crystal, case, functional, remark, shortest bond length O-Hf [Å], longest bond length O-Hf [Å], bond length O-Mo (to the adsorbate) [Å], hydrogen-bond length from H to its acceptor (accepted from O) [Å]
"aminated monoclinic HfO2(001), with 3.8 bridging NH2 and 3.8 bridging OH per nm²", "surface O atom (bonded to 2 Hf, and to Mo of the adsorbate; accepting an H bond from O; 0.3 Å below the adsorbate-free surface's top heavy atom) beside the adsorbed product of the step N-H* + MoO2Cl2 → N-MoO2Cl* + HCl, coverage 0.95 per nm²", r²SCAN+rVV10, "the surface is metastable, as it has a lower form; the product may have lower forms", 2.06, 2.09, 2.12, 1.85